Crystal  Case  Method  Remark  Si-29 contact hyperfine constant [MHz]  ²⁹Si dipolar hyperfine coupling T (A∥ = a$_{iso}$ + 2T) [MHz]
4H-SiC  complex formed by silicon-site arsenic and silicon-site vanadium, 4H polytype, charge 0, spin 1, on the hexagonal site of Si and the quasi-cubic site of Si, about Cs symmetry, nucleus: Si with 4 C at 1.84 to 1.90 Å, 3.09 Å from the atom with the most spin, mean of 2 alike  DD-PBE0 on HSE06 geometries  the isotropic part lacks core polarization  -15.7  -0.84
Si  $\mathrm{Bi_{Si}}$-$\mathrm{V_{Si}}$ pair, charge -1, spin 1, about C3v symmetry, nucleus: Si with 4 Si at 2.36 Å, 3.91 Å from the atom with the most spin, mean of 3 alike  r²SCAN on HSE06 geometries  the isotropic part lacks core polarization  -9.57  -1.47